Calculated properties

Formula & Space group & Functional & Average plasma frequency [eV] \\
\hline
Sc$_{2}$Nb$_{2}$C$_{3}$ & R$\bar{3}$m, no. 166 & r²SCAN+rVV10, from the Fermi surface & 3.38 \\